| crystal | symmetry | system | theory | result |
|---|---|---|---|---|
| CsCu4As3 | P4/mmm | Se substituting for As (8-fold site), 1 in 12 | DFT (LDA) | density of states within about 0.4 eV of the Fermi level 0.523 states/eV per atom |
| AlCu3FePd3 | P-4m2, No. 115 | - | WC | density of states within about 0.4 eV of the Fermi level 0.587 states/eV per atom; spin polarisation near the Fermi level -57.49 %; largest spin moment on one atom 3.232 μB |